{"formula": "freestanding HfO2 membrane with (110) faces and 8 cation layers, derived from the monoclinic P21/c polymorph", "case": "2×1 cell, bare", "xc": "r²SCAN+rVV10", "remark": "the same calculation in HSE06 missed its lab check; the k-mesh can miss a band edge", "ionization energy from the bulk VBM averaged over both surfaces [eV]": 6.20}
{"formula": "step with initial state cyclo[C(CH(CH2)(CH3))CHCHC(CH3)CHCH]* and final state cyclo[C(C(CH2)(CH3))CHCHC(CH3)CHCH]* + H* on Ru (10-15)", "xc": "harmonic transition-state theory on optB88-vdW//rev-vdW-DF2", "remark": "the same calculation in rev-vdW-DF2 missed its lab check on barriers", "200 °C forward rate constant, log10(k/s⁻¹)": 9.2, "300 °C forward rate constant, log10(k/s⁻¹)": 9.8, "400 °C forward rate constant, log10(k/s⁻¹)": 10.3, "log10 of the backward rate constant in site⁻¹ s⁻¹ at 300 °C and unit coverages": 3.4}
{"formula": "alpha-quartz SiO2", "sg": "P3_221, #154", "case": "native oxygen interstitial (O_{i}), net spin 1 μB at charge -1 and 0 μB at charge -2, in a metastable form at charge -2", "xc": "hybrid DFT (HSE06)", "trap level E_t − E_v (-/2-) [eV]": 4.74, "trap depth E_c − E_t (-/2-) [eV]": 3.08}
{"formula": "O vacancy with two H inside, in amorphous InGaZnO (cation ratio In:Ga:Zn = 5:1:3)", "case": "Fermi level at the conduction band minimum, against ½O2 and ½H2", "xc": "DFT (r2SCAN)", "remark": "a learned potential made the glass; not checked against measurements", "site-to-site standard deviation of the formation energy in charge state +2 [eV]": 0.34, "site-to-site standard deviation of the formation energy in charge state 0 [eV]": 0.62}